formula, space group, system, method, remark, result
monoclinic AlCuSSe, Cc, -, HSE06, -, atomic volume 20.2 Å³ per atom
monoclinic Ga2Mn2Sc2C(100), C2/m, 8.7 Å slab, HSE06, doubtful: it includes the strain energy of another functional's geometry, E_surf -0.28 J/m2
trigonal ordered Hf0.5Zr1.5C, P-3m1, "Si-on-C substitution (next to 6 Zr), 1-in-12 replacement", r²SCAN, -, energy of substitution 2.14 eV
orthorhombic CuNi2Ti(100), Pmmn, 4.2 Å slab, AM05, -, DOS near E_F (about ±0.2 eV) 0.699 states/eV per atom